Simulation summary

| Compound | Case | Functional | Remark | Hf 4f7/2 CLS relative to the substrate component [eV] |
|---|---|---|---|---|
| bare, unpassivated (-111) surface of the monoclinic polymorph of HfO2 | surface Hf atom (bonded to 6 O, and to O of the adsorbate; 1.4 Å below the adsorbate-free surface's top heavy atom; one of 2 alike) beside reacted CF3COOH (split into C2F3O2 (on Hf) and H (on O)), coverage 0.76 per nm² | HSE06 ΔSCF on r2SCAN+rVV10 geometries | its lab check passed, but had no case like this; other products may be lower; less sure for a transition metal in a compound | 0.05 |